DFT results

Pd4 S3 Se2 Te3 (P1)
functional: DFT-LDA
remark: doubtful: it includes the strain energy of another functional's geometry
enthalpy of mixing ΔH_mix from the P21 end members Pd2SeS3 and Pd2SeTe3: 45.59 meV per atom